Calculated properties

According to PET-OMat-S (machine-learned potential), Co$_2$CsP$_2$ (#139) (ε = +1.6% along [001], all other strain components zero) (remark: without LO-TO splitting) has a highest Γ-point phonon frequency of 375 cm^-1.
At the DFT-HSE06 level, La$_2$NiPtZn$_4$ (#38) (in the La$_2$PtAuZn$_4$ lattice) shows an electronic density of states near the Fermi level (within about 0.2 eV) of 0.464 states/eV per atom.